DFT results

We ran DFT-HSE06 on Ba1 Ge1 N8 Si5 (space group Cm, monoclinic) and found that its calculated band gap is 4.64 eV. We ran DFT-HSE06 on InGaAs2 (space group P-4m2) and found that its calculated band gap is 0.74 eV. Experiment gives Ga0.5In0.5As (alloy) a band gap of 0.8 eV (polycrystal, 100 K, direct, n = 5e16 to 2.5e18 cm-3, photoconductivity). When Ga2SbAs (space group I-42d) is calculated with DD-r2SCANH with spin-orbit coupling, the calculated band gap is 0.88 eV. Measurements on GaAs0.5Sb0.5 (alloy, F-43m) find a band gap of 0.81 eV. When Mo2 S1 Te3 (space group P-6m2, hexagonal) is calculated with DFT-HSE06, the calculated band gap is 0.00 eV.